[LDA] Mo2 Nb1 Ti1 (Imm2, no. 44), (010)-oriented surface, 4.4-Å-thick slab (remark: doubtful: it includes the strain energy of another functional's geometry): surface energy = 2.7 J/m²
[GGA-PBEsol] Ni3 Pt2 (C2/m, no. 12), (001)-oriented surface, 12.4-Å-thick slab: surface energy = 2.5 J/m²
[PBEsol+D3(BJ)] Al1 As2 Ga2 Sb1 (Imm2, no. 44), (010)-oriented surface, 6.2-Å-thick slab (remark: doubtful: it includes the strain energy of another functional's geometry): surface energy = 0.9 J/m²
[PBE+D3(BJ)] Al5P4As (Imm2), (100) surface, 5.8 Å film (remark: doubtful: it includes the strain energy of another functional's geometry): surface energy = 1.2 J/m²
[r²SCAN] MgZnO2 (R3m), (11-20) surface, 4.8 Å film: surface energy = 1.4 J/m²
[GGA-PBE] O4 Ru1 Ti1 (Cmmm, no. 65), (010)-oriented surface, 13.3-Å-thick slab: surface energy = 0.5 J/m²
[optB86b-vdW] Ru2Si (Pnma), (001) surface, 14.8 Å film (remark: doubtful: it includes the strain energy of another functional's geometry): surface energy = 2.7 J/m²
[LDA] ordered PtGe0.5Si0.5 (P21/m, no. 11), (010)-oriented surface, 7.3-Å-thick slab (remark: doubtful: it includes the strain energy of another functional's geometry): surface energy = 1.6 J/m²
[GGA-PBE] LaYO3 (P-3m1), (11-20) surface, 5.6 Å film (remark: doubtful: it includes the strain energy of another functional's geometry): surface energy = 1.2 J/m²
[GGA-PBEsol] w-aluminium nitride, (10-10)-oriented surface, 16.2-Å-thick slab: surface energy = 2.3 J/m²
[revPBE] Cd1 Se1 Te1 Zn1 (P3m1, no. 156), (11-20)-oriented surface, 4.3-Å-thick slab (remark: doubtful: it includes the strain energy of another functional's geometry): surface energy = 0.1 J/m²
[r²SCAN] Co2 Ni1 Si6 (I4/mmm, no. 139), (100)-oriented surface, 3.8-Å-thick slab: surface energy = 1.7 J/m²